{"compound": "NiIr(001) slab", "space_group": "I4_1/amd, No. 141", "system": "slab thickness = 7.5 Å", "method": "DFT (r2SCAN)", "calculated energy gap [eV]": 0.0}
{"compound": "Fe5Ta4Sc", "space_group": "P4/mmm, No. 123", "method": "WC", "calculated energy gap [eV]": 0.0}